compound & system & functional & mean basal-plane Born effective charge of N (⊥ c) [e] & mean Z*$_{zz}$ of N (z ∥ c) [e] \\
\hline
wurtzite GaN alloyed with Zn and Hf at 8.33% and 8.33% of the cation sites, respectively & film orientation (0001), +2% biaxial strain, Ga$_{40}$Zn$_4$Hf$_4$N$_{48}$ simulation cell, one quasi-random structure & r2SCAN+rVV10 & -2.70 & -2.88 \\